Simulation summary

At the PBEsol ΔSCF on r²SCAN+rVV10 geometries level, a surface O atom (bonded to 3 Hf, and to Zr of the adsorbate; 1.1 Å below the adsorbate-free surface's top heavy atom) beside the adsorbed product of the step O-H* + ZrCp(NMe2)3 → O-Zr(C5H5)(NMe2)2* + HNMe2 on monoclinic HfO2(-111) hydroxylated to 2.3 bridged and 2.3 terminal OH groups/nm² (adsorbed at an areal density of 0.76/nm²) (remark: its lab check passed, but had no case like this; the product may have lower forms) shows an O 1s binding energy (referenced to the vacuum level of the adsorbate-free surface, calibrated to one measured line) of 535.26 eV and a XPS chemical shift of O 1s from the substrate component of -0.09 eV.